When Nb2O2F3 (C2/c) is calculated with PBEsol, the shortest distance from F to its first shell of neighbours is 2.065 Å and the longest distance from F to its first shell of neighbours is 2.108 Å.
We ran PBE on CoLiF4 (P21/c) and found that its shortest distance from F to its first shell of neighbours is 1.839 Å and its longest distance from F to its first shell of neighbours is 2.038 Å.
We ran r2SCAN+D3(BJ) on SnF4 (I4/mmm) (-1.6% biaxial strain in the (001) plane) (remark: doubtful) and found that its shortest distance from F to its first shell of neighbours is 1.903 Å.
When potassium trifluorochromate(II) (KCrF3) (C2/m) is calculated with PBE, the shortest distance from F to its first shell of neighbours is 1.987 Å and the longest distance from F to its first shell of neighbours is 2.032 Å.